DFT results

Within r²SCAN+rVV10, MoO$_2$Cl$_2$ on an amorphous InGaZnO$_4$ film surface with [OH] = 6.9 nm⁻² (molecularly adsorbed at 0.86 per nm²) (remark: not checked against measurements; partly dissociated, with a bond stretched by over 18%; one small patch, and a learned potential made the glass; the surface is metastable, as it has a lower form; at best metastable, as a reacted form is lower in r2SCAN+rVV10; a bond of the surface opens) is found to have an adsorption energy (negative if bound) of -1.91 eV.
Within RPBE-D3//r²SCAN+rVV10, Mo(C$_6$H$_6$)$_2$ on an amorphous SiO$_2$ film surface with [OH] = 4.1 nm⁻² (molecularly adsorbed at 0.69 per nm²) (remark: the same calculation in r2SCAN+rVV10 missed its lab check; one small patch, and a learned potential made the glass; the surface is metastable, as it has a lower form) is found to have an adsorption energy (negative if bound) of -1.05 eV.
SiH$_3$F on Mo(110) was studied in optB88-vdW//rev-vdW-DF2 (remark: the same calculation in rev-vdW-DF2 missed its lab check), where its adsorption energy (negative if bound) equals -2.30 eV and its formation energy (against HF(g), SiH4(g) and H2(g)) equals -3.47 eV.
Within rev-vdW-DF2//r²SCAN+rVV10, adsorbed H$_2$S on the hydroxylated ($\bar{1}$11) surface of monoclinic ZrO$_2$, with 4.5 bridging OH groups per nm² (molecularly adsorbed at 0.75 per nm²) (remark: not checked against measurements; at best metastable, as a reacted form is lower in r2SCAN+rVV10) is found to have an adsorption energy (negative if bound) of -0.63 eV.
PtF$_3$(ads) on PtSi(011) (b < a < c setting) with outermost Si layer was studied in RPBE//rev-vdW-DF2 (remark: the same calculation in rev-vdW-DF2 missed its lab check; some starts fell apart, so it may be short-lived), where its adsorption energy (negative if bound) equals -4.35 eV and its formation energy (against Pt(s), HF(g) and H2(g)) equals 0.80 eV.
AlEt3 adsorbed on bare Ge(100), with buckled dimers (p(2×2)) (molecularly adsorbed at 0.78 per nm²) was studied in r²SCAN+rVV10 (remark: this method missed its lab check; counts from the monomer, though the vapour can be largely dimers; at best metastable, as a reacted form is lower in r2SCAN+rVV10), where its adsorption energy (negative if bound) equals -1.34 eV.
Within optB88-vdW//rev-vdW-DF2, SiBr$_2$Cl$_2$ surface species on an WSi$_2$(112) slab (tetragonal, Si-terminated) (remark: the same calculation in rev-vdW-DF2 missed its lab check) is found to have an adsorption energy (negative if bound) of -0.60 eV and a formation energy (against HCl(g), SiH4(g), HBr(g) and H2(g)) of -3.76 eV.
Within ωB97M-V//r²SCAN+rVV10, adsorbed W(CO)$_6$ on the hydroxylated ($\bar{1}$11) surface of monoclinic HfO$_2$, with 2.3 terminal and 2.3 bridging OH groups per nm² (molecularly adsorbed at 0.76 per nm²) (remark: not checked against measurements; a bond of the surface opens) is found to have an adsorption energy (negative if bound) of -1.08 eV.
MgCp2 adsorbed on bare Si(100), with buckled dimers (p(2×2)) (coverage 0.85 per nm², intact) was studied in HSE06-D3//r²SCAN+rVV10 (remark: the same calculation in r2SCAN+rVV10 missed its lab check; partly dissociated, with a bond stretched by over 18%), where its adsorption energy (negative if bound) equals -2.35 eV.
Within rev-vdW-DF2//r²SCAN+rVV10, hydroxylated anatase TiO$_2$(001) (4.7 terminal OH per nm²) with adsorbed CH$_3$ (molecularly adsorbed at 0.78 per nm²) (remark: not checked against measurements; a self-trapped state could be lower; the gap nearly closes, so it's sensitive to the cell and method; the real surface's reconstruction is left out) is found to have an adsorption energy (negative if bound) of -1.49 eV.
CH2NH adsorbed on Al/Ni-terminated NiAl(110) was studied in r²SCAN+rVV10//rev-vdW-DF2 (remark: the same calculation in rev-vdW-DF2 missed its lab check), where its adsorption energy (negative if bound) equals -1.38 eV and its formation energy (against CH4(g), NH3(g) and H2(g)) equals 1.30 eV.
adsorbed CH$_3$OH on Si-terminated Mo$_3$Si(110) was studied in optB88-vdW//rev-vdW-DF2 (remark: the same calculation in rev-vdW-DF2 missed its lab check), where its adsorption energy (negative if bound) equals -0.78 eV and its formation energy (against CH4(g), H2O(g) and H2(g)) equals 0.37 eV.
Within r²SCAN+rVV10, HF on 4H-SiC(0001) terminated by one OH group per surface Si atom (molecularly adsorbed at 1.02 per nm²) (remark: not checked against measurements; an idealized termination) is found to have an adsorption energy (negative if bound) of -0.53 eV.
Within vdW-DF2, 2,2,6,6-tetramethyl-3,5-heptanedione (enol) adsorbed on Ru(0001), with a quarter layer of O in hcp hollows (2×2) (molecularly adsorbed at 0.57 per nm²) (remark: not checked against measurements) is found to have an adsorption energy (negative if bound) of -0.88 eV.
NH3 adsorbed on Si-terminated MnP-type RhSi(011) (axes b < a < c) was studied in RPBE//rev-vdW-DF2 (remark: the same calculation in rev-vdW-DF2 missed its lab check), where its adsorption energy (negative if bound) equals -0.73 eV.
the cyclo[CH$_2$CH$_2$CH$_2$CHCH] surface species on copper (111) was studied in rev-vdW-DF2 (remark: this method missed its lab check), where its adsorption energy (negative if bound) equals -0.59 eV and its formation energy (against CH4(g) and H2(g)) equals 4.22 eV.